Calculated properties

With PBEsol with a finer k-mesh on r2SCAN+rVV10 geometries, we obtain for (0001)-oriented wurtzite Al0.67Sc0.33N between shorted (110)-oriented molybdenum electrodes (8 cation planes thick, ordered alloy with zigzag chains of the rarer cation, bcc Mo strained to fit the film, abrupt single-domain model, with 1/3 N removed for each outermost cation at its top interface, polarized toward the top interface) (remark: the same calculation in HSE06 missed its lab check) an electron barrier (interface that the polarization points away from) of 0.84 eV, an electron barrier (interface that the polarization points toward) of 0.78 eV, a hole barrier (interface that the polarization points away from) of 1.98 eV and a hole barrier (interface that the polarization points toward) of 2.04 eV.
Calculations on a short-circuited Rh(111)/Hf0.5Zr0.5O2(111)/Rh(111) capacitor with the film in the ferroelectric Pca2_1 phase (6 cation planes thick, ordered alloy, fcc Rh strained to fit the film, abrupt single-domain model, polarization counted from cubic fluorite, with 1 O removed for each outermost cation at its top interface, polarized away from the top interface) with RPBE on r2SCAN+rVV10 geometries (remark: the same calculation in HSE06 missed its lab check) yield an electron barrier (interface that the polarization points away from) of 1.48 eV, an electron barrier (interface that the polarization points toward) of 1.89 eV, a hole barrier (interface that the polarization points away from) of 2.65 eV and a hole barrier (interface that the polarization points toward) of 2.25 eV.